Computed values

A Ti dopant on a Hf site next to an In dopant on a Hf site (Ti_{Hf}–In_{Hf}) in monoclinic HfO2 in P2_1/c (charge 0, spin 1/2, about C1 symmetry, nucleus: O with 3 Hf at 2.04 to 2.15 Å, 2.67 Å from the atom with the most spin) was studied in r²SCAN on HSE06 geometries (remark: a lower, rearranged state exists), where its e²qQ/h for ¹⁷O equals 1.02 MHz and its ∫(ρ↑ − ρ↓) dV over the atom's Voronoi cell equals 0.067 electrons.